Computed values

With PET-OMat-S (machine-learned potential), we obtain for Co1 Ru1 Si2 Zr1 in F222, orthorhombic a frequency of the lowest Γ-point optical mode (negative values denote imaginary frequencies) of 98.28 cm^-1.